Formula & Case & Method & Remark & Result \\
\hline
baddeleyite (ZrO$_2$) & Cl atom occupying an O lattice site neighboring a Ga atom occupying a Zr lattice site (Cl$_\text{O}$–Ga$_\text{Zr}$), charge 0, on the O site with 3 Zr at 2.05 to 2.16 Å, atom: Cl with 1 Ga at 2.31 Å, 2 Zr at 2.49 to 2.53 Å and 7 O at 2.70 to 2.97 Å, part of the defect & r2SCAN ΔSCF & such values missed their lab check, which had only other elements & Cl 2p core-level shift with respect to Cl_O in the +1 charge state -0.36 eV; initial-state component of the Cl 2p XPS chemical shift, referenced to chlorine substituting for oxygen in the +1 charge state -0.34 eV; Cl 2p XPS shift due to final-state effects (referenced to chlorine substituting for oxygen in the +1 charge state) -0.02 eV \\
2H-WSe$_2$ & Cl atom occupying a Se lattice site neighboring a Ta atom occupying a W lattice site (Cl$_\text{Se}$–Ta$_\text{W}$), 2H polytype, at the measured lattice, charge 0, atom: Cl with 2 W at 2.47 Å and 1 Ta at 2.50 Å, part of the defect & HSE06 ΔSCF on r2SCAN geometries & such values missed their lab check, which had only other elements & Cl 2p core-level shift with respect to Cl_Se in the +1 charge state -0.53 eV \\